{"compound": "Ge-Ge bond oxidation of Ge(GeH3)3-GeH3 (germanium cluster model) by H2O2 with HF in aqueous solution", "system": "3 extra explicit H2O, preassociated etchant at 1 mol/L, concerted oxidation", "method": "ωB97M-V/SMD//B3LYP-D4", "remark": "this method missed its lab check; B3LYP-D4 and ωB97M-V disagree, so the saddle may be misplaced; probably too high, as this functional overestimates saddles with a long O-O bond; ωB97M-V's barriers for Ge and SiGe are far above those from measured etch rates", "gas-phase electronic energy component of the Gibbs free energy of activation at 25 °C [kJ mol⁻¹]": 109.4, "continuum solvation term of the activation Gibbs energy ΔG‡ at 25 °C [kJ mol⁻¹]": 7.0, "zero-point correction to the Gibbs free energy barrier at 25 °C [kJ mol⁻¹]": -6.0, "thermal enthalpy contribution to the Gibbs free energy of activation at 25 °C [kJ mol⁻¹]": 1.6, "contribution of the entropy of activation to ΔG‡ at 25 °C (−TΔS‡) [kJ mol⁻¹]": 53.3}
{"compound": "NH2O⁻-induced splitting of Ge(SiH3)3-SiH3 (SiGe model cluster) at its Ge–Si bond under aqueous conditions", "system": "extra explicit H2O: 3, etchant: 1 mol/L, pathway: direct, no adduct", "method": "ωB97M-V/SMD//B3LYP-D4", "remark": "this method missed its lab check; rough, as its top isn't a saddle; ωB97M-V's barriers for Ge and SiGe are far above those from measured etch rates", "gas-phase electronic energy component of the Gibbs free energy of activation at 25 °C [kJ mol⁻¹]": 67.0, "continuum solvation term of the activation Gibbs energy ΔG‡ at 25 °C [kJ mol⁻¹]": 21.1, "zero-point correction to the Gibbs free energy barrier at 25 °C [kJ mol⁻¹]": 1.2, "thermal enthalpy contribution to the Gibbs free energy of activation at 25 °C [kJ mol⁻¹]": 4.9, "contribution of the entropy of activation to ΔG‡ at 25 °C (−TΔS‡) [kJ mol⁻¹]": 43.0}
{"compound": "Al–O bond cleavage in AlCl2(H2O)-OAl(OH)2(H2O) (a cluster model of Al2O3) by H2O2 in aqueous solution with the reagent's O–O bond left intact", "system": "3 additional explicit water molecules, 1 M etchant, pathway in which the metal first binds the incoming group", "method": "ωB97M-V/SMD//B3LYP-D4", "remark": "this method missed its lab check; the metal has fewer neighbors than in many solids, so may react far more easily than its film; the metal may hold too few waters; ωB97M-V's barriers on metals are below measured ones; forms with a further bridge, which can be much lower, were left out", "gas-phase electronic energy component of the Gibbs free energy of activation at 25 °C [kJ mol⁻¹]": 106.9, "continuum solvation term of the activation Gibbs energy ΔG‡ at 25 °C [kJ mol⁻¹]": -51.9, "zero-point correction to the Gibbs free energy barrier at 25 °C [kJ mol⁻¹]": -2.3, "thermal enthalpy contribution to the Gibbs free energy of activation at 25 °C [kJ mol⁻¹]": -0.3, "contribution of the entropy of activation to ΔG‡ at 25 °C (−TΔS‡) [kJ mol⁻¹]": 0.5}
{"compound": "aqueous cleavage of the Si-Si bond of SiH-Si at a corner of a ten-atom cage cut from silicon and capped with H, as on a (111) face (a cluster model of silicon) by F⁻ with NH4⁺", "system": "3 extra explicit H2O, [preassociated etchant] = 1 M, direct route, no adduct", "method": "ωB97M-V/SMD//B3LYP-D4", "remark": "this method missed its lab check; rough, as its top isn't a saddle; B3LYP-D4 and ωB97M-V disagree, so the saddle may be misplaced", "gas-phase electronic energy component of the Gibbs free energy of activation at 25 °C [kJ mol⁻¹]": 53.1, "continuum solvation term of the activation Gibbs energy ΔG‡ at 25 °C [kJ mol⁻¹]": 1.3, "zero-point correction to the Gibbs free energy barrier at 25 °C [kJ mol⁻¹]": 3.0, "thermal enthalpy contribution to the Gibbs free energy of activation at 25 °C [kJ mol⁻¹]": 2.7, "contribution of the entropy of activation to ΔG‡ at 25 °C (−TΔS‡) [kJ mol⁻¹]": 50.2}
{"compound": "Zr-O bond breaking by F⁻(aq) in ZrO2 modeled as a Zr(OH)3-OZr(OH)3 cluster", "system": "no further explicit waters, etchant at 1 mol/L, a path on which the metal first binds the new group", "method": "ωB97M-V/SMD//B3LYP-D4", "remark": "this method missed its lab check; the metal has fewer neighbors than in many solids, so may react far more easily than its film; the metal may hold too few waters; with so few waters the barrier may be far off; ωB97M-V's barriers on metals are below measured ones; forms with a further bridge, which can be much lower, were left out", "gas-phase electronic energy component of the Gibbs free energy of activation at 25 °C [kJ mol⁻¹]": 84.5, "continuum solvation term of the activation Gibbs energy ΔG‡ at 25 °C [kJ mol⁻¹]": 0.2, "zero-point correction to the Gibbs free energy barrier at 25 °C [kJ mol⁻¹]": 5.4, "thermal enthalpy contribution to the Gibbs free energy of activation at 25 °C [kJ mol⁻¹]": -6.2, "contribution of the entropy of activation to ΔG‡ at 25 °C (−TΔS‡) [kJ mol⁻¹]": 12.4}
{"compound": "Si-H cleavage reaction between the F⁻ anion and silicon in aqueous media (cluster model: Si(SiH3)3-H)", "system": "no additional explicit waters, 1 M etchant, associative pathway", "method": "ωB97M-V/SMD//B3LYP-D4", "remark": "this method missed its lab check; rough, as its top isn't a saddle; with so few waters the barrier may be far off", "gas-phase electronic energy component of the Gibbs free energy of activation at 25 °C [kJ mol⁻¹]": 223.7, "continuum solvation term of the activation Gibbs energy ΔG‡ at 25 °C [kJ mol⁻¹]": -119.3, "zero-point correction to the Gibbs free energy barrier at 25 °C [kJ mol⁻¹]": -8.1, "thermal enthalpy contribution to the Gibbs free energy of activation at 25 °C [kJ mol⁻¹]": 0.9, "contribution of the entropy of activation to ΔG‡ at 25 °C (−TΔS‡) [kJ mol⁻¹]": -0.6}
{"compound": "acid hydrolysis of the In–As bond in the InAs cluster model In(OH)2(H2O)-AsH2 by aqueous H3O⁺", "system": "1 additional explicit water molecule(s), etchant 1 mol/L, hydrolysis pathway", "method": "ωB97M-V/SMD//B3LYP-D4", "remark": "this method missed its lab check; the metal has fewer neighbors than in many solids, so may react far more easily than its film; the metal may hold too few waters; with so few waters the barrier may be far off; ωB97M-V's barriers on metals are below measured ones", "gas-phase electronic energy component of the Gibbs free energy of activation at 25 °C [kJ mol⁻¹]": 139.4, "continuum solvation term of the activation Gibbs energy ΔG‡ at 25 °C [kJ mol⁻¹]": -33.7, "zero-point correction to the Gibbs free energy barrier at 25 °C [kJ mol⁻¹]": -2.8, "thermal enthalpy contribution to the Gibbs free energy of activation at 25 °C [kJ mol⁻¹]": -11.8, "contribution of the entropy of activation to ΔG‡ at 25 °C (−TΔS‡) [kJ mol⁻¹]": 24.8}
{"compound": "Si-O bond breaking by H2F3⁻ in the water-solvated Si(CH3)2(OH)-OSiH3 cluster model of a low-permittivity organosilicate", "system": "associative pathway, 3 additional explicit waters, etchant concentration 1 mol/L", "method": "ωB97M-V/SMD//B3LYP-D4", "remark": "this method missed its lab check", "gas-phase electronic energy component of the Gibbs free energy of activation at 25 °C [kJ mol⁻¹]": -27.7, "continuum solvation term of the activation Gibbs energy ΔG‡ at 25 °C [kJ mol⁻¹]": 34.6, "zero-point correction to the Gibbs free energy barrier at 25 °C [kJ mol⁻¹]": 10.9, "thermal enthalpy contribution to the Gibbs free energy of activation at 25 °C [kJ mol⁻¹]": -1.3, "contribution of the entropy of activation to ΔG‡ at 25 °C (−TΔS‡) [kJ mol⁻¹]": 57.0}
{"compound": "Si–Si bond scission by HF2⁻ in water for the silicon model cluster SiH2(SiH3)–SiH3", "system": "associative pathway, 6 additional explicit waters, etchant concentration 1 mol/L", "method": "ωB97M-V/SMD//B3LYP-D4", "remark": "this method missed its lab check; rough, as its top isn't a saddle", "gas-phase electronic energy component of the Gibbs free energy of activation at 25 °C [kJ mol⁻¹]": 66.7, "continuum solvation term of the activation Gibbs energy ΔG‡ at 25 °C [kJ mol⁻¹]": 7.2, "zero-point correction to the Gibbs free energy barrier at 25 °C [kJ mol⁻¹]": -6.7, "thermal enthalpy contribution to the Gibbs free energy of activation at 25 °C [kJ mol⁻¹]": 5.2, "contribution of the entropy of activation to ΔG‡ at 25 °C (−TΔS‡) [kJ mol⁻¹]": 39.1}
{"compound": "breaking of the Ga-O bond in a cluster model of Ga2O3, GaCl2(H2O)-OGa(OH)2(H2O), on reaction with HCl in the aqueous phase", "system": "1 M pre-complexed etchant, +3 explicit H2O, new metal-ligand bond forms first", "method": "ωB97M-V/SMD//B3LYP-D4", "remark": "this method missed its lab check; the metal has fewer neighbors than in many solids, so may react far more easily than its film; the metal may hold too few waters; ωB97M-V's barriers on metals are below measured ones; forms with a further bridge, which can be much lower, were left out", "gas-phase electronic energy component of the Gibbs free energy of activation at 25 °C [kJ mol⁻¹]": 38.9, "continuum solvation term of the activation Gibbs energy ΔG‡ at 25 °C [kJ mol⁻¹]": -11.0, "zero-point correction to the Gibbs free energy barrier at 25 °C [kJ mol⁻¹]": 0.5, "thermal enthalpy contribution to the Gibbs free energy of activation at 25 °C [kJ mol⁻¹]": -4.2, "contribution of the entropy of activation to ΔG‡ at 25 °C (−TΔS‡) [kJ mol⁻¹]": 9.6}
{"compound": "rupture of the Si–N linkage upon H2PO4⁻ attack on Si(NHSiH3)(NH2)2–NHSiH3 (a molecular model of silicon nitride) in aqueous media", "system": "associative pathway, 3 additional explicit waters, etchant concentration 1 mol/L", "method": "ωB97M-V/SMD//B3LYP-D4", "remark": "this method missed its lab check; ωB97M-V's Si-N barriers are far below those from measured etch rates", "gas-phase electronic energy component of the Gibbs free energy of activation at 25 °C [kJ mol⁻¹]": -46.0, "continuum solvation term of the activation Gibbs energy ΔG‡ at 25 °C [kJ mol⁻¹]": 5.2, "zero-point correction to the Gibbs free energy barrier at 25 °C [kJ mol⁻¹]": 16.9, "thermal enthalpy contribution to the Gibbs free energy of activation at 25 °C [kJ mol⁻¹]": -1.4, "contribution of the entropy of activation to ΔG‡ at 25 °C (−TΔS‡) [kJ mol⁻¹]": 57.9}
{"compound": "aqueous cleavage of the Ga-N bond of GaF2(H2O)-NHGa(OH)2(H2O) (a cluster model of GaN) by H2O2 (keeping its O-O bond)", "system": "3 additional explicit water molecules, 1 M etchant, pathway in which the metal first binds the incoming group", "method": "ωB97M-V/SMD//B3LYP-D4", "remark": "this method missed its lab check; the metal has fewer neighbors than in many solids, so may react far more easily than its film; the metal may hold too few waters; ωB97M-V's barriers on metals are below measured ones; forms with a further bridge, which can be much lower, were left out", "gas-phase electronic energy component of the Gibbs free energy of activation at 25 °C [kJ mol⁻¹]": 75.4, "continuum solvation term of the activation Gibbs energy ΔG‡ at 25 °C [kJ mol⁻¹]": 1.7, "zero-point correction to the Gibbs free energy barrier at 25 °C [kJ mol⁻¹]": -4.0, "thermal enthalpy contribution to the Gibbs free energy of activation at 25 °C [kJ mol⁻¹]": 0.5, "contribution of the entropy of activation to ΔG‡ at 25 °C (−TΔS‡) [kJ mol⁻¹]": -0.9}
{"compound": "cleavage by HF2⁻ with NH4⁺ of the Si–N bond of Si(OSiH3)2(NH2)–NHSiH3, a silicon oxynitride cluster, in aqueous medium", "system": "associative mechanism, 3 additional explicit waters, preformed etchant complex at 1 mol/L", "method": "ωB97M-V/SMD//B3LYP-D4", "remark": "this method missed its lab check; probably overstates the barrier, as another protonated group would leave first; ωB97M-V's Si-N barriers are far below those from measured etch rates", "gas-phase electronic energy component of the Gibbs free energy of activation at 25 °C [kJ mol⁻¹]": 19.5, "continuum solvation term of the activation Gibbs energy ΔG‡ at 25 °C [kJ mol⁻¹]": 20.1, "zero-point correction to the Gibbs free energy barrier at 25 °C [kJ mol⁻¹]": -6.7, "thermal enthalpy contribution to the Gibbs free energy of activation at 25 °C [kJ mol⁻¹]": 1.1, "contribution of the entropy of activation to ΔG‡ at 25 °C (−TΔS‡) [kJ mol⁻¹]": -2.2}
{"compound": "aqueous cleavage of the Si-O bond of SiF-O at a corner of the prism Si6O9, on the edge between its two triangles, whose other corners bear H (a cluster model of SiO2) by acid hydrolysis with H3O⁺", "system": "associative pathway, 3 additional explicit waters, etchant concentration 1 mol/L", "method": "ωB97M-V/SMD//B3LYP-D4", "remark": "this method missed its lab check; a structure keeps a stray imaginary mode; probably too high, as the hydronium must stay beside the bond", "gas-phase electronic energy component of the Gibbs free energy of activation at 25 °C [kJ mol⁻¹]": 78.2, "continuum solvation term of the activation Gibbs energy ΔG‡ at 25 °C [kJ mol⁻¹]": -46.3, "zero-point correction to the Gibbs free energy barrier at 25 °C [kJ mol⁻¹]": 9.2, "thermal enthalpy contribution to the Gibbs free energy of activation at 25 °C [kJ mol⁻¹]": -3.9, "contribution of the entropy of activation to ΔG‡ at 25 °C (−TΔS‡) [kJ mol⁻¹]": 64.6}
{"compound": "scission of the Hf–O linkage in Hf(OH)3–OZr(OH)3 (cluster representing doped or mixed HfO2) by HF in the presence of H3O⁺ in water", "system": "1 M pre-complexed etchant, +3 explicit H2O, new metal-ligand bond forms first", "method": "ωB97M-V/SMD//B3LYP-D4", "remark": "this method missed its lab check; the metal has fewer neighbors than in many solids, so may react far more easily than its film; the metal may hold too few waters; ωB97M-V's barriers on metals are below measured ones; forms with a further bridge, which can be much lower, were left out", "gas-phase electronic energy component of the Gibbs free energy of activation at 25 °C [kJ mol⁻¹]": 76.9, "continuum solvation term of the activation Gibbs energy ΔG‡ at 25 °C [kJ mol⁻¹]": -23.9, "zero-point correction to the Gibbs free energy barrier at 25 °C [kJ mol⁻¹]": 0.4, "thermal enthalpy contribution to the Gibbs free energy of activation at 25 °C [kJ mol⁻¹]": -2.0, "contribution of the entropy of activation to ΔG‡ at 25 °C (−TΔS‡) [kJ mol⁻¹]": 4.3}
{"compound": "breaking of the In-N bond in a cluster model of InN, In(OH)2(H2O)-NH2, on reaction with HBr in the aqueous phase", "system": "1 M pre-complexed etchant, +3 explicit H2O, new metal-ligand bond forms first", "method": "ωB97M-V/SMD//B3LYP-D4", "remark": "this method missed its lab check; the metal has fewer neighbors than in many solids, so may react far more easily than its film; the metal may hold too few waters; ωB97M-V's barriers on metals are below measured ones", "gas-phase electronic energy component of the Gibbs free energy of activation at 25 °C [kJ mol⁻¹]": 36.7, "continuum solvation term of the activation Gibbs energy ΔG‡ at 25 °C [kJ mol⁻¹]": 11.7, "zero-point correction to the Gibbs free energy barrier at 25 °C [kJ mol⁻¹]": -3.1, "thermal enthalpy contribution to the Gibbs free energy of activation at 25 °C [kJ mol⁻¹]": -0.4, "contribution of the entropy of activation to ΔG‡ at 25 °C (−TΔS‡) [kJ mol⁻¹]": 1.9}
{"compound": "HF2⁻-induced splitting of SiF3-OSiH3 (SiO2 model cluster) at its Si–O bond under aqueous conditions", "system": "associative pathway, 4 additional explicit waters, etchant concentration 1 mol/L", "method": "ωB97M-V/SMD//B3LYP-D4", "remark": "this method missed its lab check", "gas-phase electronic energy component of the Gibbs free energy of activation at 25 °C [kJ mol⁻¹]": 40.7, "continuum solvation term of the activation Gibbs energy ΔG‡ at 25 °C [kJ mol⁻¹]": -2.7, "zero-point correction to the Gibbs free energy barrier at 25 °C [kJ mol⁻¹]": -5.9, "thermal enthalpy contribution to the Gibbs free energy of activation at 25 °C [kJ mol⁻¹]": 3.7, "contribution of the entropy of activation to ΔG‡ at 25 °C (−TΔS‡) [kJ mol⁻¹]": -9.9}
{"compound": "hydrolytic Si-O bond scission of Si(OH)3-OPO(OH)2 (PSG cluster) in water, assisted by H3PO4", "system": "associative pathway, 3 additional explicit waters, etchant concentration 1 mol/L", "method": "ωB97M-V/SMD//B3LYP-D4", "remark": "this method missed its lab check", "gas-phase electronic energy component of the Gibbs free energy of activation at 25 °C [kJ mol⁻¹]": 39.8, "continuum solvation term of the activation Gibbs energy ΔG‡ at 25 °C [kJ mol⁻¹]": -4.0, "zero-point correction to the Gibbs free energy barrier at 25 °C [kJ mol⁻¹]": 6.8, "thermal enthalpy contribution to the Gibbs free energy of activation at 25 °C [kJ mol⁻¹]": -3.8, "contribution of the entropy of activation to ΔG‡ at 25 °C (−TΔS‡) [kJ mol⁻¹]": 8.7}
{"compound": "Si–O bond scission by water in the low-k SiOCH cluster model Si(CH3)2F–OSiH3 under aqueous conditions", "system": "associative mechanism, in pure water, 3 extra water molecules treated explicitly", "method": "ωB97M-V/SMD//B3LYP-D4", "remark": "this method missed its lab check", "gas-phase electronic energy component of the Gibbs free energy of activation at 25 °C [kJ mol⁻¹]": 70.2, "continuum solvation term of the activation Gibbs energy ΔG‡ at 25 °C [kJ mol⁻¹]": -28.2, "zero-point correction to the Gibbs free energy barrier at 25 °C [kJ mol⁻¹]": 6.5, "thermal enthalpy contribution to the Gibbs free energy of activation at 25 °C [kJ mol⁻¹]": -1.6, "contribution of the entropy of activation to ΔG‡ at 25 °C (−TΔS‡) [kJ mol⁻¹]": 47.9}
{"compound": "the aqueous cleavage of the Si-N bond of SiF3-N(SiH3)2 (a cluster model of silicon nitride) by OH⁻", "system": "no further explicit waters, etchant at 1 mol/L, associative path", "method": "ωB97M-V/SMD//B3LYP-D4", "remark": "this method missed its lab check; with so few waters the barrier may be far off; ωB97M-V's Si-N barriers are far below those from measured etch rates", "gas-phase electronic energy component of the Gibbs free energy of activation at 25 °C [kJ mol⁻¹]": 72.6, "continuum solvation term of the activation Gibbs energy ΔG‡ at 25 °C [kJ mol⁻¹]": 40.0, "zero-point correction to the Gibbs free energy barrier at 25 °C [kJ mol⁻¹]": -9.6, "thermal enthalpy contribution to the Gibbs free energy of activation at 25 °C [kJ mol⁻¹]": 0.6, "contribution of the entropy of activation to ΔG‡ at 25 °C (−TΔS‡) [kJ mol⁻¹]": -3.6}
{"compound": "Si-Si bond rupture of Si(OH)2-Si under attack by F⁻ (with NH4⁺) in aqueous solution, on an edge of a ten-atom cage of silicon with H caps, as on a (100) face (cluster model)", "system": "associative mechanism, 3 additional explicit waters, preformed etchant complex at 1 mol/L", "method": "ωB97M-V/SMD//B3LYP-D4", "remark": "this method missed its lab check", "gas-phase electronic energy component of the Gibbs free energy of activation at 25 °C [kJ mol⁻¹]": -45.0, "continuum solvation term of the activation Gibbs energy ΔG‡ at 25 °C [kJ mol⁻¹]": 8.7, "zero-point correction to the Gibbs free energy barrier at 25 °C [kJ mol⁻¹]": 11.0, "thermal enthalpy contribution to the Gibbs free energy of activation at 25 °C [kJ mol⁻¹]": -0.6, "contribution of the entropy of activation to ΔG‡ at 25 °C (−TΔS‡) [kJ mol⁻¹]": 59.1}
{"compound": "H3O⁺-promoted hydrolysis of the Si–N bond of the Si3N4 model cluster SiF3-N(SiH3)2 in water", "system": "no additional explicit waters, 1 M etchant, associative pathway", "method": "ωB97M-V/SMD//B3LYP-D4", "remark": "this method missed its lab check; with so few waters the barrier may be far off; ωB97M-V's Si-N barriers are far below those from measured etch rates", "gas-phase electronic energy component of the Gibbs free energy of activation at 25 °C [kJ mol⁻¹]": -37.2, "continuum solvation term of the activation Gibbs energy ΔG‡ at 25 °C [kJ mol⁻¹]": 90.9, "zero-point correction to the Gibbs free energy barrier at 25 °C [kJ mol⁻¹]": 2.8, "thermal enthalpy contribution to the Gibbs free energy of activation at 25 °C [kJ mol⁻¹]": -1.6, "contribution of the entropy of activation to ΔG‡ at 25 °C (−TΔS‡) [kJ mol⁻¹]": 39.0}
{"compound": "water-induced Ge–O bond scission in aqueous Ge(OH)3-OGe(OH)3 (a molecular model of GeO2)", "system": "associative mechanism, in pure water, 4 extra water molecules treated explicitly", "method": "ωB97M-V/SMD//B3LYP-D4", "remark": "this method missed its lab check", "gas-phase electronic energy component of the Gibbs free energy of activation at 25 °C [kJ mol⁻¹]": -51.4, "continuum solvation term of the activation Gibbs energy ΔG‡ at 25 °C [kJ mol⁻¹]": 14.1, "zero-point correction to the Gibbs free energy barrier at 25 °C [kJ mol⁻¹]": 22.7, "thermal enthalpy contribution to the Gibbs free energy of activation at 25 °C [kJ mol⁻¹]": -10.7, "contribution of the entropy of activation to ΔG‡ at 25 °C (−TΔS‡) [kJ mol⁻¹]": 76.9}
{"compound": "ZrF3-NH2 + OH⁻ reaction in water (Zr–N cleavage, cluster model of an oxidized Zr nitride surface)", "system": "hydrolytic pathway, 1 M etchant, 3 added explicit waters", "method": "ωB97M-V/SMD//B3LYP-D4", "remark": "this method missed its lab check; the metal has fewer neighbors than in many solids, so may react far more easily than its film; the metal may hold too few waters; ωB97M-V's barriers on metals are below measured ones", "gas-phase electronic energy component of the Gibbs free energy of activation at 25 °C [kJ mol⁻¹]": 19.3, "continuum solvation term of the activation Gibbs energy ΔG‡ at 25 °C [kJ mol⁻¹]": 24.7, "zero-point correction to the Gibbs free energy barrier at 25 °C [kJ mol⁻¹]": 0.2, "thermal enthalpy contribution to the Gibbs free energy of activation at 25 °C [kJ mol⁻¹]": -2.0, "contribution of the entropy of activation to ΔG‡ at 25 °C (−TΔS‡) [kJ mol⁻¹]": 5.6}